Simulation summary

Formula & Space group & Theory & Remark & net spin moment [Bohr magnetons per atom] \\
\hline
Y$_3$Co & Pnma, No. 62 & r²SCAN & - & 0.00 \\
Ca$_7$Ag$_{16}$HgTe$_{16}$ & C2/m, No. 12 & HSEsol & - & 0.00 \\
Pu$_2$BeSi$_3$ & Fmmm, No. 69 & r²SCAN & - & 0.00 \\
Th$_2$ZnGa$_3$ & Fmmm, No. 69 & r²SCAN & - & 0.00 \\
In4SbTe3 & I4/mmm & r²SCAN+rVV10 & - & 0.00 \\
VO2(B) & C2/m & HSE06 & the magnetic order is undecided & 0.00 \\
perovskite SrVO$_3$ & - & PBEsol & the magnetic order is undecided & 0.04 \\
LiCeCu$_2$As$_2$ & P$\bar{3}$m1, No. 164 & r²SCAN & the magnetic order is undecided & 0.17 \\